| Formula | Space group | Theory | Result | expt. |
|---|---|---|---|---|
| sodium copper scandium telluride NaCuScTe$_3$ | P2$_1$/m, #11 | r2SCAN+rVV10 | width of hyperbolic range 0.96 eV; mean interband ε2 from 800 to 2500 nm 5.7 | - |
| vanadium bromide VBr$_2$ | P-3m1, #164 | r2SCAN+U+rVV10 | shear modulus 13.3 GPa; Young's modulus 33.5 GPa; Poisson ratio 0.26; density 4.56 g/cm³; hydrostatic bulk modulus 20.8 GPa; universal anisotropy index 2.6 | density 4.58 g/cm³ (298 K), bulk modulus 23.9 GPa |